Crystal, Space group, Case, Functional, Remark, Result
Cu7Zn, No. 225, "substitutional Ga on the Zn site (Ga_Zn), site fraction 1/4", DFT-r2SCAN, -, mean density of states in a window of roughly ±0.4 eV centred on E_F 0.277 states/eV per atom
Sc5Si3, No. 193, "substitutional Bi on the Si site (Bi_Si), site fraction 1/12", r2SCAN+rVV10+SOC, -, mean density of states in a window of roughly ±0.4 eV centred on E_F 0.616 states/eV per atom
Sc7P3, No. 186, -, DFT-HSE06, -, mean density of states in a window of roughly ±0.4 eV centred on E_F 0.602 states/eV per atom
Nb2Mn2Ni2AlGa, No. 115, -, DFT-PBEsol, -, mean density of states in a window of roughly ±0.4 eV centred on E_F 0.854 states/eV per atom; alloy formation enthalpy from the F-43m parent compounds NbMnNiAl and NbMnNiGa -0.098 meV atom⁻¹
Ca2RuPt3Si4, No. 115, -, MS-B86bl, -, mean density of states in a window of roughly ±0.4 eV centred on E_F 0.368 states/eV per atom
YPd2Au8, No. 12, -, r2SCAN+rVV10+SOC, -, mean density of states in a window of roughly ±0.4 eV centred on E_F 0.379 states/eV per atom
La3Pt4ZnCd3, Cm, -, vdW-DF-cx, -, mean density of states in a window of roughly ±0.4 eV centred on E_F 0.542 states/eV per atom
ScAg8, No. 139, "neutral Sc-on-Ag antisite defect (Sc_Ag) (next to 11 Ag and 1 Sc), 27-site supercell", DFT-r2SCAN, -, mean density of states in a window of roughly ±0.4 eV centred on E_F 0.491 states/eV per atom
YCu6Ge2, No. 123, "neutral Cu vacancy (V_Cu) (6-fold site), 36-site supercell", DFT-PBEsol, -, mean density of states in a window of roughly ±0.4 eV centred on E_F 0.335 states/eV per atom
Sc4Ru2NiGa, R-3m, "Pb substituting for Ga, 1 in 4", DFT-r2SCAN, -, mean density of states in a window of roughly ±0.4 eV centred on E_F 0.509 states/eV per atom
Ti2Ru3Ir3Al4, No. 44, "substitutional Fe on the Ir site (Fe_Ir) (next to 6 Al, 4 Ir, 2 Ru and 2 Ti), site fraction 1/6", r2SCAN+rVV10, -, mean density of states in a window of roughly ±0.4 eV centred on E_F 0.347 states/eV per atom
Mg7In, No. 12, "neutral In vacancy (V_In), 32-site supercell", r2SCAN+SOC, -, mean density of states in a window of roughly ±0.4 eV centred on E_F 0.404 states/eV per atom
CsAgCl3, No. 139, -, DFT-r2SCAN, doubtful, mean density of states in a window of roughly ±0.4 eV centred on E_F 0.227 states/eV per atom
Sc2S, No. 129, "neutral Sc vacancy (V_Sc) (5-fold site), 24-site supercell", DFT-HSE06, -, mean density of states in a window of roughly ±0.4 eV centred on E_F 0.504 states/eV per atom
FeRh2Pt9, No. 123, "substitutional Mn on the Fe site (Mn_Fe), site fraction 1/4", DFT-PBEsol, -, mean density of states in a window of roughly ±0.4 eV centred on E_F 1.322 states/eV per atom; spin polarisation near the Fermi level -1.19 %; cell spin magnetic moment 17.61 μ_B; largest atomic spin magnetic moment 3.720 μ_B
L12 VRh3, -, "substitutional Sn on the Rh site (Sn_Rh), site fraction 1/24", DFT-r2SCAN, "doubtful: the average over energy may be far from the value at the Fermi level itself, and can even change the other way", mean density of states in a window of roughly ±0.4 eV centred on E_F 0.720 states/eV per atom
ScMo2Fe9, R-3m, "neutral Fe vacancy (7-fold site), 36-atom cell", vdW-DF2, -, mean density of states in a window of roughly ±0.4 eV centred on E_F 1.321 states/eV per atom; spin polarisation near the Fermi level -0.07 %; cell spin magnetic moment 23.25 μ_B; largest atomic spin magnetic moment 1.633 μ_B
Ba3Ta2TiO9, No. 164, "neutral Ta vacancy (V_Ta), 45-site supercell", TASK, -, mean density of states in a window of roughly ±0.4 eV centred on E_F 0.153 states/eV per atom
Sc4AgZn2In, No. 166, "substitutional Mg on the Zn site (Mg_Zn), site fraction 1/8", TM, -, mean density of states in a window of roughly ±0.4 eV centred on E_F 0.845 states/eV per atom
Cu3AsS4, No. 215, "substitutional N on the S site (N_S), site fraction 1/16", DFT (LDA), -, mean density of states in a window of roughly ±0.4 eV centred on E_F 0.428 states/eV per atom
WPt2, No. 71, "substitutional Ca on the Pt site (Ca_Pt), doped with 10% calcium", DFT-PBEsol, -, mean density of states in a window of roughly ±0.4 eV centred on E_F 0.638 states/eV per atom
Ba4La4SbAs3, Amm2, -, HSEsol, -, mean density of states in a window of roughly ±0.4 eV centred on E_F 0.714 states/eV per atom; alloy formation enthalpy from the I4/mmm parent compounds BaLaSb and BaLaAs 6.442 meV atom⁻¹
Ni3AgIn2, No. 187, -, r2SCAN+rVV10+SOC, -, mean density of states in a window of roughly ±0.4 eV centred on E_F 0.710 states/eV per atom
Ti3Mo2Al2C3, R3m, "neutral Al vacancy (next to 6 Al and 6 Ti), 40-atom cell", GAM, -, mean density of states in a window of roughly ±0.4 eV centred on E_F 0.558 states/eV per atom